Simulation summary

When BeZnTe2 in Pmc21 is calculated with mBEEF, the effective mass of electrons is 0.33 m0. We ran r2SCAN+D3(BJ) on a two-dimensional crystal of tungstenite (WS2) in P63/mmc, no. 194 (layer count 4) and found that its effective mass of electrons is 0.57 m0. We ran r2SCAN+D3(BJ) on ordered Al0.5In0.5GaO3 in P31, no. 144 and found that its effective mass of electrons is 0.36 m0. When SnAl2Br6 in R3, no. 146 is calculated with SOGGA11, the effective mass of electrons is 2.96 m0. We ran hybrid DFT (HSE06) on CoPTe in P213, no. 198 and found that its effective mass of electrons is 1.47 m0. We ran DFT (r2SCAN) on PtTiO4 in I41md, no. 109 and found that its effective mass of electrons is 0.96 m0. We ran hybrid DFT (HSE06) on NiBeMg5O8 in Immm, no. 71 and found that its effective mass of electrons is 0.90 m0. When Li6NCl3 in P-3m1, no. 164 is calculated with TASK, the effective mass of electrons is 0.51 m0. When In2Se2S3 in C2/m, no. 12 is calculated with MS-PBEl, the effective mass of electrons is 0.25 m0. We ran DFT (r2SCAN) on Al2Ga2B2AsP5 in C2, no. 5 (remark: doubtful) and found that its effective mass of electrons is 0.35 m0. We ran r2SCAN+D3(BJ) on ordered Hf0.4Zr0.6S0.2Se1.8 in Cm, no. 8 (remark: doubtful) and found that its effective mass of electrons is 0.52 m0. When B2NP in P-4m2, no. 115 is calculated with DFT (LDA) (remark: doubtful), the effective mass of electrons is 0.33 m0. We ran DFT (LDA) on chalcopyrite CdSiAs2 in I-42d and found that its effective mass of electrons is 0.04 m0. When InCdPSe in R3m, no. 160 is calculated with DFT (LDA) (remark: doubtful: the gap is so narrow that the bands may be inverted), the effective mass of electrons is 0.03 m0. We ran r2SCAN+D3(BJ) on a two-dimensional crystal of Au2SnF8 in P-1, no. 2 (number of layers: 1) (remark: doubtful) and found that its effective mass of electrons is 2.57 m0. When a two-dimensional crystal of NbSe2Br2 in C2/m, no. 12 (number of layers: 1) is calculated with MS1, the effective mass of electrons is 0.90 m0.